Simulation summary

Compound	Space group	Case	Theory	Remark	Result
parallel bilayer of Bi2SeTe2 in AbCaB AbCaB stacking	-	stacking listed bottom to top, anions in uppercase	r²SCAN+rVV10	-	perpendicular distance between facing atomic planes of neighbouring layers 3.280 angstrom; interlayer shear frequency ω_S in the rigid-layer model 8.5 cm-1; LB mode frequency (rigid-layer approximation) 17.4 cm-1
amorphous mixed oxide of indium, gallium and zinc in the atomic proportions 2:1:2	-	In atom (bonded to 6 O; 3.83 Å from the defect) at two interstitial H from a split H2 (charge 0; as one H on metal and a hydroxyl; the metals nearest to either H are In at 1.9 Å, Zn at 2.4 Å, Zn at 2.4 Å, Zn at 2.5 Å and Zn at 2.5 Å)	DFT (r2SCAN)	such values missed their lab check, which had only other elements; a learned potential made the glass; the sign means little, as η is near 1	¹¹⁵In C_Q -99 MHz; quadrupolar asymmetry parameter η_Q 0.91
fluorine-passivated Si(100)-2×1 surface with a single F on every dimer atom	-	O atom (in C6H15O3Si; bonded to C and Si; one of 3 alike) of reacted Si(OEt)4 (split into C6H15FO3Si (with F from the slab, with no bond to the surface) and C2H5O (on Si)), areal coverage of 0.85 per square nanometer	HSE06 ΔSCF on r²SCAN+rVV10 geometries	its lab check passed, but had no case like this; other products may be lower	O 1s BE (vs. E_vac of the adsorbate-free surface, one-point calibration to experiment) 537.63 eV
indium gallium oxide (amorphous, 1 In per 5 Ga)	-	O atom (neighbours Ga at 1.83 Å (which has 4 O), Ga at 1.88 Å (4 O), Ga at 1.92 Å (4 O); 2.42 Å from the defect) at an O vacancy (charge +2; the missing O was bonded to 3 Ga; nearest metals Ga at 2.2 Å, Ga at 2.6 Å, Ga at 2.9 Å, Ga at 3.1 Å and Ga at 3.1 Å)	DFT (r2SCAN)	such values missed their lab check; a learned potential made the glass	C_Q(¹⁷O) 6.31 MHz; quadrupolar asymmetry parameter η_Q 0.43
AlTi	#123	He at a vacancy trap on the Al sublattice	PBEsol on rescaled r²SCAN geometries	not checked against measurements; run without spin, though r2SCAN would give the crystal moments	log₁₀ c_v for 50% He trapping at 100 °C (c_v in vacancies per host atom) -30.0; log₁₀ c_v for 50% He trapping at 400 °C (c_v in vacancies per host atom) -17.1; log₁₀ c_v for 50% He trapping at 800 °C (c_v in vacancies per host atom) -11.2
indium gallium oxide (amorphous, 2 In per 1 Ga)	-	metal with a share of the trapped electrons at an O vacancy holding one H (charge -1; with two electrons trapped on metals)	HSE06 ΔSCF on r²SCAN geometries	not checked against measurements; a learned potential made the glass; without the cell's charged background, about 0.2 eV higher per unit of positive charge; most sites may ionize in a larger cell; some sites aren't minima in HSE06; some sites include a lasting rearrangement of the glass; most sites are probably less stable than at charge +1	In 3d XPS binding-energy shift from the element's average in the defect-free film (lowest of 26 sites occupied by In) -0.85 eV; In 3d core-level shift (CLS) from the mean In 3d BE of the defect-free film, maximum across the 26 sites that are In -0.12 eV; In 3d core-level shift (CLS) averaged over the 3 sites with 3 O as bonded neighbours and referenced to the mean In binding energy in the defect-free film -0.59 eV; In 3d core-level binding energy shift relative to the In average in the defect-free film, averaged over the 3 sites bonded to 3 O and 1 H -0.20 eV; In 3d core-level shift (CLS) averaged over the 13 sites with 4 O as bonded neighbours and referenced to the mean In binding energy in the defect-free film -0.49 eV; In 3d core-level shift (CLS) averaged over the 4 sites with 5 O as bonded neighbours and referenced to the mean In binding energy in the defect-free film -0.51 eV
SrF2(111)	-	reaction Sr(PEt3)* + 2 F* → Sr vacancy + SrF2(PEt3)(g) at a top Sr atom (originally bonded to 7 F), 1.29 nm² cell	rev-vdW-DF2//r²SCAN+rVV10	not checked against measurements	desorption energy of the volatile etch product 6.07 eV
Co	Fm-3m	solute Cu on the (111) surface, unreconstructed, with the B step (close-packed, with a triangular microfacet), on the vicinal (332) surface with terraces 11.3 Å wide, one Cu per 7.3 Å of step, with Cu attached to the step as an adatom	RPBE on rescaled PBEsol geometries	-	Cu magnetic moment 0.1 μB
β-Ga2O3	C2/m	Ca on Ga's site next to Li on Ga's site, in its lowest form at each charge	DFT (r2SCAN)	not checked against measurements	relaxation volume ΔV_rel of the 0 charge state 13.1 Å3
gallium zinc oxide (amorphous, 5 Ga per 1 Zn)	-	O atom (bonded to 2 Ga and 1 Zn; 3.58 Å from the defect) at an O vacancy (charge 0; the missing O was bonded to 3 Ga; nearest metals Ga at 1.5 Å, Ga at 1.7 Å, Ga at 2.4 Å, Ga at 3.1 Å and Ga at 3.4 Å)	LAK on r²SCAN geometries	such values missed their lab check; a learned potential made the glass	C_Q(¹⁷O) 4.89 MHz
alpha-Al2O3	R-3c	Hf on Al's site next to Si on Al's site, charge -1, spin 1/2, about C3 symmetry, nucleus: Hf with 6 O at 1.99 to 2.22 Å, part of the defect, 2.66 Å from the atom with the most spin	hybrid DFT (HSE06)	this charge is never the stable one; the isotropic part lacks core polarization	¹⁷⁷Hf Fermi contact hyperfine interaction 28.6 MHz; dipolar ¹⁷⁷Hf hyperfine coupling constant T (A∥ = a_iso + 2T) 1.64 MHz
β-Si₃N₄(0001) with NH₂ and NH coverages of 6.0 and 6.0 nm⁻²	-	etch step (*N)2(*NH)Sn(NH2) + HF(g) + H2O(g) → (*N)2(*NH)SnF + H2O(g) + NH3(g) (HF replacing NH2, with H2O as the proton's relay; Sn in place of the reacting Si atom), lateral cell size: 1.50 nm²	HSE06-D3(BJ)//r²SCAN+rVV10	not checked against measurements; a proton is already shared or passed in the adsorbed state	co-adsorption energy of the two reactant molecules (negative if bound) -1.37 eV
H₂O₂ on non-crystalline HfO₂ with 6.7 F per nm²	-	non-dissociative adsorption, θ = 0.84 nm⁻²	rev-vdW-DF2//r²SCAN+rVV10	not checked against measurements; one small patch, and a learned potential made the glass; the surface is metastable, as it has a lower form; a bond of the surface opens	adsorption energy (negative if bound) -1.09 eV
HCOOH* → HCO* + OH* on rhodium(111) with a preadsorbed acac layer of 1.3 acac per nm²	-	1.57 nm² cell, acac: acetylacetonate	harmonic transition-state theory on r²SCAN+rVV10//rev-vdW-DF2	the same calculation in rev-vdW-DF2 missed its lab check on clean surfaces' barriers; the barrier may be too high, as the path starts above the reactants' lowest state; any barrier to entering the layer is left out; the slab's lower magnetic state isn't used	log10 of the reactive uptake coefficient at 300 °C, excluding site blocking by the layer -0.3
amorphous In-Zn oxide (In:Zn = 5:1)	-	In atom (with a share of the trapped electrons; neighbours O at 2.10, 2.13, 2.17 and 2.22 Å; nearest metal Zn at 2.98 Å; 1.97 Å from the defect) at an O vacancy (charge 0; the missing O was bonded to 3 In and 1 Zn; nearest metals In at 2.0 Å, In at 2.2 Å, In at 2.5 Å, Zn at 3.3 Å and In at 3.5 Å)	HSE06 on r²SCAN geometries	such values missed their lab check, which had only other elements; a learned potential made the glass; it may ionize in a larger cell	¹¹⁵In C_Q 198 MHz; quadrupolar asymmetry parameter η_Q 0.13
polar o-ZrO₂ co-doped on the cation sublattice with Mg (6.25%) and Mo (6.25%)	-	0 GPa, one Zr₂₈Mg₂Mo₂O₆₄ quasirandom supercell, spatially uniform +P to −P switching, tetragonal pathway	r²SCAN+rVV10	not checked against measurements	polarization reversal barrier 22.9 meV per formula unit; end-point energy difference of the switching path (final minus initial) at fixed dopant arrangement -0.8 meV per formula unit; c-axis spontaneous polarization, half the polarization change on switching 52.8 μC/cm2
As-doped Σ5 (210)[001] symmetric tilt grain boundary of bcc Mo	-	solute on the Mo site 0.3 Å away from the interface plane, boundary area of 0.89 nm² per solute atom	DFT (r2SCAN)	this method missed its lab check	energy of the segregated solute minus that of the solute on a substitutional site in bulk Mo -1.61 eV
vapor-phase protonolysis of Zr(N(CH₃)₂)4 with HCOOH, yielding Zr(N(CH₃)₂)3(HCOO) + HN(CH₃)₂	-	-	PBE0-D3(BJ)//ωB97X-D3(BJ)	the same calculation in ωB97M-V missed its lab check on transition metals' reaction enthalpies	ΔH of reaction at 298 K -101.8 kJ/mol
cubic La₂O₃	#206	Clᵢ defect, chemical potentials referenced to the elemental phases	rev-vdW-DF2 with HSE06 band edges	a lower state may be missing; the guest may have taken a host atom's site; not checked against measurements	formation energy with the Fermi level at midgap -0.22 eV; most stable charge state with the Fermi level at midgap -1 e
bare (111)-oriented iridium surface	-	ordered monolayer of the thiol C12H23F3S (R-SH → RS* + ½ H2, R = 12,12,12-trifluorododecyl), 4.49 molecules per square nanometre, with 2 in the computational cell	rev-vdW-DF2	not checked against measurements	work function of the bare surface 5.78 eV
the reaction AlClI2* → AlClI* + I* on Al-terminated NiAl(100)	-	-	harmonic transition-state theory on rev-vdW-DF2	this method missed its lab check on barriers; no saddle, as the path falls straight to the products	log₁₀ of the forward rate constant k_f (s⁻¹) at 200 °C 12.9; log₁₀ of the forward rate constant k_f (s⁻¹) at 300 °C 12.8; log₁₀ of the forward rate constant k_f (s⁻¹) at 400 °C 12.8; 300 °C reverse rate constant per site at unit coverages, log10(k/s⁻¹) 10.9; log10 of the reaction probability per incident gas molecule at 300 °C 0.0
As dangling bond (backed by two Ga) with S in place of the As near the interface of Al2O3 on As-terminated GaAs(001)	-	0.7 Å deep in GaAs, interface 1, top As-terminated GaAs(001)/Al₂O₃ interface	DFT (r2SCAN)	one site in one model; not checked against measurements	passivation reaction energy (negative if exothermic) exchanging atoms with orthorhombic S8 and grey As (Fermi level at mid-gap of GaAs) -1.12 eV
reaction H₂O* → OH* + H* on Ru(10-15) precovered with 1.2 DMBD per nm²	-	1.69 nm² cell, dmbd: 2,3-dimethylbutadiene	rev-vdW-DF2	-	O–H distance in the transition state, breaking bond 1.32 angstrom; magnitude of the imaginary frequency at the transition state in the rigid-slab approximation 1309 cm-1; net Bader charge of the adsorbate at the transition state -0.34 e; zero-point energy correction to the forward activation energy -0.22 eV
gallium zinc oxide (amorphous, 2 Ga per 1 Zn)	-	O atom (bonded to 2 Ga and 1 Zn; 3.00 Å from the defect) at an O vacancy (charge 0; the missing O was bonded to 2 Ga and 2 Zn; nearest metals Zn at 1.6 Å, Zn at 1.6 Å, Ga at 1.9 Å, Ga at 2.5 Å and Ga at 3.5 Å)	DFT (r2SCAN)	such values missed their lab check; a learned potential made the glass	C_Q(¹⁷O) 5.05 MHz; quadrupolar asymmetry parameter η_Q 0.08
amorphous mixed oxide of indium, gallium and zinc in the atomic proportions 1:1:2	-	Zn atom (bonded to 4 O; 3.51 Å from the defect) at an O vacancy (charge 0; the missing O was bonded to 1 In, 1 Ga and 2 Zn; nearest metals Ga at 1.6 Å, In at 1.6 Å, Zn at 2.7 Å, Zn at 2.9 Å and Ga at 3.1 Å)	LAK on r²SCAN geometries	such values missed their lab check; a learned potential made the glass; the sign means little, as η is near 1	nuclear quadrupole coupling constant C_Q of ⁶⁷Zn 19.1 MHz
NbN	#187	Os(Nb) defect, chemical potentials bounded by the elemental phases or spontaneous vacancy formation, competing compounds not considered	DFT (r2SCAN)	not checked against measurements	dissolution energy of Os from bulk Os (Nb-rich) 4.67 eV; dissolution energy of Os from bulk Os (N-rich) 2.01 eV
OH-terminated amorphous SiO₂ (4.1 OH nm⁻²)	-	V atom (in C3H7O2V; bonded to 2 O, and to 2 O of the surface) of the adsorbed product of the step O-H* + O-VO(OiPr)2* → (O)2VO(OiPr)* + iPrOH (earlier: VO(OiPr)3 binds at O-H and loses OiPr as iPrOH), areal coverage of 0.69 per square nanometer	HSE06 ΔSCF on r²SCAN+rVV10 geometries	not checked against measurements; one small patch, and a learned potential made the glass; the surface is metastable, as it has a lower form; the product may have lower forms; less sure, as electrons probably drifted into a level that the hole pulls down; less sure for a transition metal in a compound	core-level V 2p3/2 binding-energy shift (relative to V bonded to 4 O in gaseous VO(OiPr)3) 1.28 eV
amorphous In-Ga-Zn oxide (In:Ga:Zn = 5:1:3)	-	18 non-hydroxyl O atoms (those within 4 Å of the defect) at an O vacancy holding two H (charge +2; as one H on metal and a hydroxyl; the missing O was bonded to 2 In and 2 Zn; nearest metals In at 1.9 Å, Zn at 2.1 Å, Zn at 2.2 Å, In at 2.6 Å and Zn at 3.7 Å)	DFT (r2SCAN)	not checked against measurements; a learned potential made the glass; without the cell's charged background, about 0.2 eV higher per unit of positive charge	initial-state ⟨E_B(defect) − E_B(no defect)⟩ for the O 1s level of the same atoms 0.16 eV
bare TiO₂ anatase (101) surface	-	C atom (bonded to N and 2 C; C-N 1.35 Å, C-C 1.40 to 1.41 Å) of intact adsorbed benzotriazole, areal coverage of 0.86 per square nanometer	PBEsol ΔSCF on r²SCAN+rVV10 geometries	not checked against measurements	core-level C 1s binding-energy shift (relative to C bonded to N and 2 C in gaseous benzotriazole, 1.36, 1.39 and 1.41 Å from its heavy neighbours) -0.37 eV
Br adatom on Br-precovered (6.5 per nm²), Si-terminated tetragonal MoSi₂(112)	-	periodic surface cell of 1.24 square nanometres	rev-vdW-DF2	this method missed its lab check on clean surfaces; the surface itself rearranges; the layer has a lower arrangement that the search missed	adsorption energy E_ads (negative = bound) -2.70 eV; ΔE_ads relative to the clean surface (positive = weaker adsorption) 0.55 eV
hafnon (HfSiO₄)	-	vanadium dopant on a hafnium site, lowest formation energy configuration for each q	DD-r²SCAN	the supercell may bias an open shell's anisotropy; not checked against measurements	lowest principal value of the elastic dipole tensor for q = -1, E_F = E_VBM (positive = expansive) -6.2 eV; middle eigenvalue of the elastic dipole tensor, charge state -1, E_F at the valence band maximum (positive for lattice expansion) -3.8 eV; maximum eigenvalue of the elastic dipole tensor P_ij for q = -1 and E_F = E_VBM (positive = expansive) 1.2 eV
Rh at the Σ5 (310)[001] symmetric tilt grain boundary in fcc Cu	-	one solute atom per 0.81 nm²	RPBE	only its sign in r2SCAN was checked against measurements	ΔW_sep per solute atom (Rice-Wang), as-cleaved solute site, negative for embrittlement 0.60 eV